DFT results

A Ga atom (neighbours O at 1.85, 1.86 and 1.97 Å; H at 1.55 Å; nearest metal Ga at 2.99 Å; 1.55 Å from the defect) at interstitial H (charge -1; as H on metal; nearest metals Ga at 1.6 Å, Zn at 2.9 Å, Ga at 3.2 Å, In at 3.2 Å and Ga at 3.3 Å) in amorphous InGaZnO4 was studied in r²SCAN (remark: such values missed their lab check; a learned potential made the glass; usually not the lowest form at this charge), where its quadrupole interaction constant C_Q of the ⁷¹Ga nucleus equals 36.7 MHz and its asymmetry η_Q of the quadrupole coupling tensor equals 0.44.